DFT results

hexagonal GaN, complex of a Mn-for-Ga substitution and a Ca-for-Ga substitution (Mn_Ga–Ca_Ga), charge 0, spin 3/2, about Cs symmetry, nucleus: Ga with 4 N at 1.92 to 1.97 Å, 3.23 Å from the atom with the most spin, mean of 2 alike by HSE06 (remark: the isotropic part lacks core polarization) -> principal ⁶⁹Ga hyperfine value (smallest in size) 27.3 MHz, principal ⁶⁹Ga hyperfine value (middle in size) 27.6 MHz, principal ⁶⁹Ga hyperfine value (largest in size) 33.1 MHz
β-Ga2O3 (C2/m), As on Ga's site, charge +1, spin 1/2, on the Ga site with 4 O at a mean 1.84 Å, about Cs symmetry, nucleus: Ga with 6 O at 1.93 to 2.07 Å, 3.35 Å from the atom with the most spin, mean of 2 alike by HSE06 (remark: this charge is never the stable one; the isotropic part lacks core polarization) -> principal ⁶⁹Ga hyperfine value (smallest in size) 33.7 MHz, principal ⁶⁹Ga hyperfine value (middle in size) 33.9 MHz, principal ⁶⁹Ga hyperfine value (largest in size) 42.1 MHz